At the r2SCAN on HSE06 geometries level, a nitrogen antisite on the boron site in h-BN (space group P63/mmc) (at the measured lattice, charge +1, spin 1/2, about D3h symmetry, nucleus: B with 3 N at 1.42 to 1.48 Å, 2.5 Å from the atom with the most spin, mean of 6 alike) shows a quadrupole coupling eQVzz/h of ¹¹B of 3.44 MHz and a net spin on the atom (in its Voronoi cell) of 0.012 electrons.

At the r2SCAN on HSE06 geometries level, a boron-for-silicon substitution next to a boron-for-carbon substitution in zinc blende SiC (3C polytype, charge -1, spin 1/2, about C3v symmetry, nucleus: B with 3 C at 1.70 Å, part of the defect, 2.06 Å from the atom with the most spin) shows a quadrupole coupling eQVzz/h of ¹¹B of 1.86 MHz and a net spin on the atom (in its Voronoi cell) of 0.212 electrons.